Computed values

We ran AM05 on Ni3CoAl6 (P3m1) and found that its ΔE_f is -0.56 eV per atom.
We ran PBE on Y2ScInN4 (R3m) (remark: doubtful: it includes the strain energy of another functional's geometry) and found that its ΔE_f is -1.46 eV per atom.
When WVP2Cl2 (P-6m2) is calculated with LDA (remark: doubtful: it includes the strain energy of another functional's geometry), the ΔE_f is -0.19 eV per atom.
When ZrMn4In8 (I4/mmm) is calculated with PBE, the ΔE_f is 0.13 eV per atom.